Calculated properties

## rhombohedral manganese indium oxide MnIn$_3$O$_6$ in R$\bar{3}$, #148
r2SCAN+U results
⟨q$_{Bader}$⟩(Mn): 1.78 e
⟨q$_{Bader}$⟩(In): 1.96 e
⟨q$_{Bader}$⟩(O): -1.28 e

## monoclinic barium aluminum niobium oxide Ba$_4$AlNbO$_8$ in P2$_1$/c, #14
r²SCAN results
⟨q$_{Bader}$⟩(Ba): 1.57 e
⟨q$_{Bader}$⟩(Al): 2.53 e
⟨q$_{Bader}$⟩(Nb): 2.80 e
⟨q$_{Bader}$⟩(O): -1.45 e

## rhombohedral Ti$_2$AuAl$_3$ intermetallic in R$\bar{3}$m, #166
r²SCAN results
⟨q$_{Bader}$⟩(Ti): 1.08 e
⟨q$_{Bader}$⟩(Au): -3.63 e
⟨q$_{Bader}$⟩(Al): 0.49 e

## monoclinic yttrium scandium palladium antimonide YScPd$_2$Sb$_2$ in Pm, #6
r²SCAN results
⟨q$_{Bader}$⟩(Y): 1.73 e
⟨q$_{Bader}$⟩(Sc): 1.64 e
⟨q$_{Bader}$⟩(Pd): -1.09 e
⟨q$_{Bader}$⟩(Sb): -0.59 e